Calculated properties

The (001) face of orthorhombic manganese phosphide in #62 (slab thickness = 8.8 Å) was studied in DFT-PBE, where its surface energy equals 1.96 J/m2.
Within DFT-r2SCAN, the (110) surface of TiVCN in P4/mmm (4.1 Å film) is found to have a surface energy of 1.55 J/m2.
The (112̄0) face of ordered AlP₀.₆As₀.₄ in #160 (slab thickness = 7.9 Å) was studied in TPSS (remark: doubtful: it includes the strain energy of another functional's geometry), where its surface energy equals 0.81 J/m2.
Within PET-OMAD-S (machine-learned potential), the (11-20) surface of GaAl2Sb3 in P3m1 (6.6 Å film) is found to have a surface energy of 0.59 J/m2.
Within DFT (LDA), the (0001) face of α-quartz silicon dioxide in #154 (slab thickness = 5.5 Å) (remark: doubtful: it includes the strain energy of another functional's geometry) is found to have a surface energy of 2.57 J/m2. When SiO2 (quartz, P3121) is measured, the mean surface energy is 0.78 J/m² (powder).
The (100) surface of Si3C2Ge in I-4m2 (4.9 Å film) was studied in DFT-PBE, where its surface energy equals 1.34 J/m2.
Within DFT-PBE, the (101̄0) face of wurtzite aluminum arsenide (slab thickness = 3.5 Å) is found to have a surface energy of 0.52 J/m2.
The (100) face of In₃P₂Sb in #119 (slab thickness = 8.8 Å) was studied in DFT-PBEsol (remark: doubtful: it includes the strain energy of another functional's geometry), where its surface energy equals 0.53 J/m2.
The (110) surface of MgO in Fm-3m (8.9 Å film) was studied in DFT (LDA), where its surface energy equals 2.71 J/m2. Experiment gives MgO (Fm-3m) a mean surface energy of 1 J/m² (298 K).
The (001) surface of GeSiO4 in P21/c (4.7 Å film) was studied in PBEsol+D3(BJ) (remark: doubtful: it includes the strain energy of another functional's geometry), where its surface energy equals 1.39 J/m2.
The (111) surface of PtCu3 in Pm-3m (6.5 Å film) was studied in PET-OMAD-S (machine-learned potential), where its surface energy equals 1.66 J/m2.
The (112̄0) face of AuAsTe₂ in #156 (slab thickness = 4.7 Å) was studied in DFT-PBE (remark: doubtful: it includes the strain energy of another functional's geometry), where its surface energy equals 0.09 J/m2.
The (100) face of orthorhombic lanthanum scandate (slab thickness = 11.5 Å) was studied in DFT-PBE (remark: doubtful: it includes the strain energy of another functional's geometry), where its surface energy equals 1.10 J/m2.
Within TPSS, the (110) face of ordered Hf₀.₅Zr₀.₅O₂ in #88 (slab thickness = 3.6 Å) (remark: doubtful: it includes the strain energy of another functional's geometry) is found to have a surface energy of 0.90 J/m2.
The (010) surface of PdNiSi2 in Pmn21 (5.3 Å film) was studied in DFT (LDA), where its surface energy equals 2.06 J/m2.
Within DFT-PBEsol, the (110) face of NiCo₂Ti₃Si₃ in #38 (slab thickness = 6.9 Å) is found to have a surface energy of 2.86 J/m2.
The (110) surface of TiMoGe2Si2 in F222 (4.2 Å film) was studied in DFT-PBE, where its surface energy equals 1.18 J/m2.
Within DFT-PBE, the (110) face of Ti₂CN in #123 (slab thickness = 8.5 Å) (remark: doubtful: it includes the strain energy of another functional's geometry) is found to have a surface energy of 1.33 J/m2.
Within PET-MAD-S 1.6 (machine-learned potential), the (0001) surface of WCoAl in P3112 (8.5 Å film) is found to have a surface energy of 1.98 J/m2.
The (100) face of Ti₃Mg₂O₈ in #12 (slab thickness = 9.7 Å) was studied in SevenNet-0 (machine-learned potential), where its surface energy equals 0.67 J/m2.
Within DFT-r2SCAN, the (010) surface of Nb2W3 in Fmmm (6.8 Å film) (remark: doubtful: it includes the strain energy of another functional's geometry) is found to have a surface energy of 3.14 J/m2.
Within PBE+D3(BJ), the (110) surface of zinc-blende HgSe in F-43m (11.1 Å film) (remark: doubtful: it includes the strain energy of another functional's geometry) is found to have a surface energy of 0.36 J/m2.
Within PET-OMat-S (machine-learned potential), the (112̄0) face of ZnLi₂ in #160 (slab thickness = 10.0 Å) is found to have a surface energy of 0.43 J/m2.
Within DFT-PBE, the (100) surface of AgCu2Sn in Ama2 (8.9 Å film) is found to have a surface energy of 0.70 J/m2.